Computed values

Task: estimate the HSE06-D3(BJ)//r²SCAN+rVV10 result for the reaction Hacac → acac* + H* (by O-H scission, opening one of the surface's Si-O bonds; Hacac = acetylacetone (enol)) on amorphous SiO2 with 4.1 OH per nm² (1.45 nm² cell) (remark: not checked against measurements; one patch of a glass that a learned potential made; the slab has a lower form).
Answer: reaction energy to the adsorbed products, relative to the separated reactants -0.96 eV

Task: estimate the optB88-vdW//r²SCAN+rVV10 result for the reaction Ru(tmm)(CO)3 → Ru(tmm)(CO)2* + CO* (Ru(tmm)(CO)3 = tricarbonyl(trimethylenemethane)ruthenium) at a full inhibitor layer of thiophene (bound by thiophene → C4H4S*; 2.5 per nm²), less one molecule per cell, on bare Ru(0001) (1.57 nm² cell) (remark: not checked against measurements; the inhibitors move aside, over an unknown barrier).
Answer: reaction energy to the adsorbed products, relative to the separated reactants -1.85 eV

Q: What does r²SCAN+rVV10 give for the reaction MoO2Cl2 → MoO2Cl* + Cl* at a full inhibitor layer of 1,2,4-triazole (bound by triazole → C2H3N3*; 2.6 per nm²), less one molecule per cell, on Mo (110), bare (1.54 nm² cell) (remark: not checked against measurements)?
A: The reaction energy to the adsorbed products, relative to the separated reactants is -5.20 eV.

Task: estimate the r²SCAN+rVV10//rev-vdW-DF2 result for the elementary step HCN* + * → CN* + H* on Rh(211) (remark: not checked against measurements; the slab's lower magnetic state isn't used).
Answer: reaction energy with each species adsorbed separately -0.43 eV

Q: What does ωB97M-V//r²SCAN+rVV10 give for the reaction Cl* + GeH4 → H* + GeH3Cl on Si(100)-2×1:Cl, with a single Cl on every dimer atom (1.18 nm² cell) (remark: not checked against measurements)?
A: The reaction energy to the adsorbed products, relative to the separated reactants is 0.09 eV and the reaction energy between isolated reactants and isolated products is 0.24 eV.

Task: estimate the optB88-vdW//rev-vdW-DF2 result for the reaction SiN(CH3)2* → N(CH3)2* + Si* on Ni-terminated δ-Ni2Si(100) (axes b < a < c) (remark: not checked against measurements; the surface itself rearranges).
Answer: reaction energy with each species adsorbed separately 0.08 eV

Task: estimate the optB88-vdW//rev-vdW-DF2 result for the dissociation of adsorbed H$_{2}$ into 2 H adatoms on Ir(111) at an acetylacetonate coverage of 3.1 nm⁻² (1.61 nm² cell, acac: acetylacetonate) (remark: not checked against measurements; an adsorbed state may be short-lived; only a state on top of the layer, and a chemisorbed one may have been missed; it may split as it lands; the layer rearranges into a lower form than its reference; the layer has a lower arrangement that the search missed; the search may have missed a lower arrangement of the layer).
Answer: reaction energy with each species adsorbed separately -0.53 eV

Q: What does rev-vdW-DF2 give for the elementary step SiN(CH$_{3}$)$_{2}$* + * → N(CH$_{3}$)$_{2}$* + Si* on W(110) (remark: not checked against measurements)?
A: The reaction energy with each species adsorbed separately is -0.35 eV.

Q: What does rev-vdW-DF2 give for the reaction Al(CH3)2F* → Al(CH3)2* + F* on Al-terminated Al3Ti(110) (remark: this method puts whole depositions too far uphill)?
A: The reaction energy with each species adsorbed separately is 0.39 eV.

Task: estimate the rev-vdW-DF2//r²SCAN+rVV10 result for the reaction O-[C3H9Si]* + Hf(NMe2)4 → O-Hf(NMe2)3* + [C3H9Si]NMe2 (Hf(NMe2)4 = tetrakis(dimethylamido)hafnium) at a full inhibitor layer of (dimethylamino)trimethylsilane (bound by SiMe3(NMe2) + H* → SiC3H9* + C2H7N; 2.7 per nm²), less one molecule per cell, on W native oxide, modeled as a-WO$_{3}$ with 4.1 OH/nm² (1.46 nm² cell) (remark: not checked against measurements; one patch of a glass that a learned potential made).
Answer: reaction energy to the adsorbed products, relative to the separated reactants 0.37 eV and reaction energy between isolated reactants and isolated products -0.67 eV

Task: estimate the optB88-vdW//rev-vdW-DF2 result for SiCl$_{2}$CH$_{3}$(a) → CH$_{3}$(a) + SiCl$_{2}$(a) at the Si-terminated NbSi$_{2}$(10$\bar{1}$2) surface (remark: not checked against measurements).
Answer: reaction energy with each species adsorbed separately 0.03 eV

Q: What does r²SCAN+rVV10 give for the reaction Si-C + NH3 → Si-NH2 + H-C of one molecule with one Si-C bond in amorphous SiOCN with 11 at.% H (Si$_{40}$O$_{40}$N$_{18}$C$_{10}$H$_{14}$ model) (at one 1.86 Å bond picked as typical, with the attacked Si bonded to 2 O, 1 N and 1 C, and the leaving C to 2 H and 2 Si at angles of 109°, 110° and 112° to the bond) (remark: this method missed its lab check on reaction energies; the glass is a bond-switching model)?
A: The overall reaction energy from the free gas molecule and guest-free glass to the product (negative if downhill) is 0.42 eV.